DFT results

## NiPdAuZn (space group Pmmm, no. 47)
r²SCAN results
remark: doubtful: the cell and its end members may not have kept one structure
energy of mixing from Ni2AuZn and Pd2AuZn in the P4/mmm structure: 7.619 meV/atom

## NiPd3Au2Zn2 (space group Fmmm, no. 69)
r²SCAN results
remark: doubtful: the cell and its end members may not have kept one structure
energy of mixing from Ni2AuZn and Pd2AuZn in the P4/mmm structure: 21.68 meV/atom